Simulation summary

Calculations on a two-dimensional (2D) nanosheet of tetragonal copper(I) iodide (CuI) (P4/nmm, tetragonal) (N = 5 layers) with r2SCAN+D3(BJ) yield a CBM effective mass of 0.24 m_e.